DFT results

formula; symmetry; functional; total magnetic moment per atom [μB/atom]
triclinic BaN8O4Sr3W4; P1, No. 1; r2SCANh; 0.00